Computed values

formula  space group  method  result
AgBi2PdO6  R3  r²SCAN  Pd 4d orbital occupancy per atom 7.9; normalized first moment of the occupied Pd 4d projected density of states about E_F -4.31 eV; O 2p orbital occupancy per atom 4.9; normalized first moment of the occupied O 2p projected density of states about E_F -3.61 eV
MgRh2In  Fm-3m, no. 225  r²SCAN  Rh 4d orbital occupancy per atom 8.6; normalized first moment of the occupied Rh 4d projected density of states about E_F -1.97 eV; In 5s orbital occupancy per atom 1.2; normalized first moment of the occupied In 5s projected density of states about E_F -6.28 eV; In 5p orbital occupancy per atom 2.3; normalized first moment of the occupied In 5p projected density of states about E_F -3.23 eV
BaSrAs  P3m1, no. 156  r²SCAN+rVV10  Ba 5p orbital occupancy per atom 6.0; normalized first moment of the occupied Ba 5p projected density of states about E_F -14.21 eV; As 4s orbital occupancy per atom 1.8; normalized first moment of the occupied As 4s projected density of states about E_F -9.79 eV; As 4p orbital occupancy per atom 5.0; normalized first moment of the occupied As 4p projected density of states about E_F -1.83 eV
NiPd5As4  C2/m, no. 12  r²SCAN  As 4p orbital occupancy per atom 3.4; normalized first moment of the occupied As 4p projected density of states about E_F -4.25 eV
HfZrNiP  P21/m, no. 11  r²SCAN  Hf 5d orbital occupancy per atom 3.1; normalized first moment of the occupied Hf 5d projected density of states about E_F -2.37 eV; Zr 4d orbital occupancy per atom 3.2; normalized first moment of the occupied Zr 4d projected density of states about E_F -2.17 eV; Ni 3d orbital occupancy per atom 8.8; normalized first moment of the occupied Ni 3d projected density of states about E_F -2.45 eV
K2NbI2Br4  C2/m  r²SCAN+rVV10  K 3p orbital occupancy per atom 6.0; VBM-referenced center of mass of the occupied K 3p partial DOS -13.88 eV; Nb 4d orbital occupancy per atom 3.7; I 5p orbital occupancy per atom 5.4; VBM-referenced center of mass of the occupied I 5p partial DOS -2.27 eV; Br 4p orbital occupancy per atom 5.4
Ba3Pd2Sb3  Cmcm, no. 63  r²SCAN+rVV10  Ba 5p orbital occupancy per atom 6.0; normalized first moment of the occupied Ba 5p projected density of states about E_F -13.64 eV; Pd 4d orbital occupancy per atom 9.4; normalized first moment of the occupied Pd 4d projected density of states about E_F -2.82 eV; Sb 5s orbital occupancy per atom 1.7; normalized first moment of the occupied Sb 5s projected density of states about E_F -9.04 eV
CaPd2Sn  R-3m, no. 166  r²SCAN  Pd 4d orbital occupancy per atom 9.5; normalized first moment of the occupied Pd 4d projected density of states about E_F -3.02 eV; Sn 5s orbital occupancy per atom 1.5; normalized first moment of the occupied Sn 5s projected density of states about E_F -7.81 eV; Sn 5p orbital occupancy per atom 3.1; normalized first moment of the occupied Sn 5p projected density of states about E_F -2.88 eV
V4O5F7  P1, no. 1  r²SCAN+U  V 3d orbital occupancy per atom 2.8; VBM-referenced center of mass of the occupied V 3d partial DOS -3.71 eV; O 2p orbital occupancy per atom 4.6; VBM-referenced center of mass of the occupied O 2p partial DOS -3.46 eV; F 2p orbital occupancy per atom 5.6; VBM-referenced center of mass of the occupied F 2p partial DOS -4.42 eV
FrNiGaF6  Imma  r²SCAN+U  F 2p orbital occupancy per atom 5.7; VBM-referenced center of mass of the occupied F 2p partial DOS -3.24 eV
LaScO2S  P4mm  r²SCAN  La 5d orbital occupancy per atom 1.3; VBM-referenced center of mass of the occupied La 5d partial DOS -2.59 eV; La 4f orbital occupancy per atom 0.2; VBM-referenced center of mass of the occupied La 4f partial DOS -1.68 eV; Sc 3d orbital occupancy per atom 1.3; VBM-referenced center of mass of the occupied Sc 3d partial DOS -2.61 eV
CaNi2Zn3  P6/mmm  r²SCAN  Ni 3d orbital occupancy per atom 9.1; normalized first moment of the occupied Ni 3d projected density of states about E_F -1.69 eV; Zn 3d orbital occupancy per atom 10; normalized first moment of the occupied Zn 3d projected density of states about E_F -7.52 eV
C6H8N2O3  P-1  r²SCAN+rVV10  N 2p orbital occupancy per atom 3.8; VBM-referenced center of mass of the occupied N 2p partial DOS -4.99 eV
Na2CdGe2S6  Cc, no. 9  r²SCAN  Cd 4d orbital occupancy per atom 10; VBM-referenced center of mass of the occupied Cd 4d partial DOS -7.38 eV; Ge 4s orbital occupancy per atom 1.2; VBM-referenced center of mass of the occupied Ge 4s partial DOS -9.84 eV; Ge 4p orbital occupancy per atom 2.2; S 3p orbital occupancy per atom 4.8
HfZr2NiRh2In3  Amm2  r²SCAN  Hf 5d orbital occupancy per atom 2.9; normalized first moment of the occupied Hf 5d projected density of states about E_F -2.40 eV; Zr 4d orbital occupancy per atom 2.9; normalized first moment of the occupied Zr 4d projected density of states about E_F -2.23 eV; Ni 3d orbital occupancy per atom 8.9; normalized first moment of the occupied Ni 3d projected density of states about E_F -1.75 eV
Ti6PtSn  Pm-3, no. 200  r²SCAN  Ti 3d orbital occupancy per atom 3.0; normalized first moment of the occupied Ti 3d projected density of states about E_F -1.20 eV; Pt 5d orbital occupancy per atom 8.8; normalized first moment of the occupied Pt 5d projected density of states about E_F -3.94 eV; Sn 5s orbital occupancy per atom 1.3; normalized first moment of the occupied Sn 5s projected density of states about E_F -8.40 eV
SrPdGaGe2  I-4m2  r²SCAN  Ge 4s orbital occupancy per atom 1.4; normalized first moment of the occupied Ge 4s projected density of states about E_F -9.06 eV; Ge 4p orbital occupancy per atom 3.1; normalized first moment of the occupied Ge 4p projected density of states about E_F -3.38 eV
CsReBrCl3  Ama2, no. 40  r²SCAN+rVV10  Cl 3p orbital occupancy per atom 5.5; VBM-referenced center of mass of the occupied Cl 3p partial DOS -2.41 eV
ZrRuPtIn  I-4m2  r²SCAN  In 5s orbital occupancy per atom 1.1; normalized first moment of the occupied In 5s projected density of states about E_F -6.74 eV; In 5p orbital occupancy per atom 2.3; normalized first moment of the occupied In 5p projected density of states about E_F -3.61 eV
LaAlGe  P63/mmc  r²SCAN  Ge 4s orbital occupancy per atom 1.2; normalized first moment of the occupied Ge 4s projected density of states about E_F -9.64 eV; Ge 4p orbital occupancy per atom 3.0; normalized first moment of the occupied Ge 4p projected density of states about E_F -3.35 eV
Hf3Cu6Ga5  Immm  r²SCAN  Hf 5d orbital occupancy per atom 3.1; normalized first moment of the occupied Hf 5d projected density of states about E_F -2.46 eV; Cu 3d orbital occupancy per atom 9.7; normalized first moment of the occupied Cu 3d projected density of states about E_F -3.57 eV; Ga 4s orbital occupancy per atom 1.1; normalized first moment of the occupied Ga 4s projected density of states about E_F -7.30 eV
LiPt3B  P-62m, no. 189  r²SCAN  Pt 5d orbital occupancy per atom 8.9; normalized first moment of the occupied Pt 5d projected density of states about E_F -3.63 eV; B 2p orbital occupancy per atom 2.5; normalized first moment of the occupied B 2p projected density of states about E_F -5.39 eV
Ni5Ga3Si2  Cmcm, no. 63  r²SCAN  Ni 3d orbital occupancy per atom 8.9; normalized first moment of the occupied Ni 3d projected density of states about E_F -2.45 eV; Ga 4s orbital occupancy per atom 1.1; normalized first moment of the occupied Ga 4s projected density of states about E_F -7.41 eV; Ga 4p orbital occupancy per atom 2.3; normalized first moment of the occupied Ga 4p projected density of states about E_F -4.64 eV
Sc12MgFe6  Im-3, no. 204  r²SCAN  Sc 3d orbital occupancy per atom 1.9; normalized first moment of the occupied Sc 3d projected density of states about E_F -1.33 eV; Fe 3d orbital occupancy per atom 6.9; normalized first moment of the occupied Fe 3d projected density of states about E_F -2.28 eV